With DFT-PBE, we obtain for CaNi2SbBi [P4/nmm, No. 129] a cell parameter a of 4.543 angstrom and a length of lattice vector c of 10.29 angstrom.

With DFT (LDA), we obtain for IrPdGe [P4/nmm, No. 129] an electronic density of states near the Fermi level (within about 0.2 eV) of 0.666 states/eV per atom.

With MACE-MPA-0 (machine-learned potential), we obtain for ZrSe2 [Pca2_1, No. 29] a cell volume per atom of 23.4 Å³/atom.

Calculations on VPtTe4 [P2/m, No. 10] with PBE+D3(BJ) yield a minimum first-shell distance around Te of 2.676 angstrom and a longest Te bond length in the first coordination shell of 2.739 angstrom.